First-principles data

When the reaction HfCp(NMe2)3 → Hf(C5H5)(NMe2)2* + NMe2* (HfCp(NMe2)3 = (cyclopentadienyl)tris(dimethylamido)hafnium) at a full inhibitor layer of methanethiol (bound by MeSH → CH3S* + ½ H2; 6.3 per nm²) on clean Ru(0001) (1.57 nm² surface unit cell, gas-phase pressure of 10 Pa) is calculated with transition-state theory on r2SCAN+rVV10 (remark: not checked against measurements; from a constrained structure, not a true saddle; the final products' energy is unknown; with estimated vibrations), the log10 of the net rate per site in s⁻¹ at 150 °C, ignoring competing reactions is -44.1, the log10 of the net rate per site in s⁻¹ at 250 °C, ignoring competing reactions is -37.0 and the log10 of the net rate per site in s⁻¹ at 350 °C, ignoring competing reactions is -32.2. We ran r²SCAN on the O–N complex (Oᵢ–N_Si) in diamond cubic Si (net charge -1 e) (remark: such values missed their lab check; one k-point can split like atoms by about 0.3 eV; the frozen core may make Si's shifts 10 to 20% too large) and found that its Si 2p initial-state CLS (binding-energy scale, perfect-crystal reference) of one atom at a distance of 4.2 Å from the defect centre is -0.39 eV, its Si 2p initial-state CLS (binding-energy scale, perfect-crystal reference) of one atom at a distance of 4.4 Å from the defect centre is -0.48 eV, its Si 2p initial-state CLS (binding-energy scale, perfect-crystal reference) of one atom at a distance of 4.7 Å from the defect centre is -0.24 eV, its initial-state Si 2p core-level binding-energy shift relative to the perfect crystal (single atom 4.9 Å from the defect center, lower value of the 2 inequivalent sites at that distance) is -0.51 eV and its initial-state Si 2p core-level shift (CLS, binding-energy scale) from pristine bulk for one atom in the shell 4.9 Å from the defect center, higher in value of the shell's 2 site classes is -0.16 eV. We ran r²SCAN on monoclinic (P21/c) HfO2 with Al on 12.5% of the cation sites and Nb on 12.5% of the cation sites (stress-free, one quasi-random Hf24Al4Nb4O64 cell) (remark: not checked against measurements) and found that its shortest cell edge in the pseudocubic setting is 5.052 Å, its pseudocubic lattice parameter bpc, with apc ≤ bpc ≤ cpc is 5.071 Å and its length of the longest pseudocubic cell edge is 5.298 Å. When the reaction Ir(chd)* → Ir* + chd* on Ir(111) (chd: 1,3-cyclohexadiene) is calculated with rev-vdW-DF2 (remark: this method puts whole depositions too far uphill), the energy of reaction with all species adsorbed separately is 0.49 eV. When the step in which adsorbed Ir(C₂H₅)(CO)₃ and adsorbed H react to give adsorbed Ir(CO)₃ and adsorbed C₂H₆ on Al/Ir-terminated IrAl(110) is calculated with harmonic transition-state theory on r2SCAN+rVV10//rev-vdW-DF2 (remark: the same calculation in rev-vdW-DF2 missed its lab check on barriers), the log10 of the site-normalized forward rate constant in s⁻¹ at unit coverages, 200 °C is 0.5, the log10 of the site-normalized forward rate constant in s⁻¹ at unit coverages, 300 °C is 2.6, the log10 of the site-normalized forward rate constant in s⁻¹ at unit coverages, 400 °C is 4.1 and the log10 kb (s⁻¹ per site, unit coverages) at 300 °C is 2.5. We ran r2SCAN+rVV10 on a top Mg atom (originally bonded to 5 F) carrying 1 NMe2 (the surface has 1 F fewer) on MgF2(110) (1.58 nm² cell) and found that its Bader charge of the Mg atom is 1.78 e, its total Bader charge of the ligands is -0.83 e, its Δz of the Mg atom (positive outward) is 0.15 Å, its shortest bond distance from the Mg atom to the surface is 2.03 Å and its number of remaining Mg–surface bonds is 5. We ran r2SCAN on r2SCAN+rVV10 geometries on a surface O atom (bonded to 2 H and 3 Mg; donating an H bond to Cl, donating 2 H bonds to O; 0.2 Å above the adsorbate-free surface's top heavy atom) beside reacted HCl (split into Cl (with no bond to the surface) and H (on O)) on hydroxylated MgO(111), with 13.1 bridging OH per nm² (coverage 1.09 per nm²) (remark: other products may be lower) and found that its net Bader charge of the oxygen atom in the ground state is -1.44 e and its final-state partial charge on O from Bader analysis, including the charge of the core hole is -0.91 e. When EtSH adsorbed on α-cristobalite SiO2(101) with 4.9 single silanols per nm² (intact molecule, surface coverage 0.61 nm^-2) is calculated with RPA+rSE@PBEsol//r2SCAN+rVV10 (remark: the same calculation in CCSD(T)-corrected RPA+rSE missed its lab check), the electronic adsorption energy ΔE_ads, exothermic negative is -0.58 eV.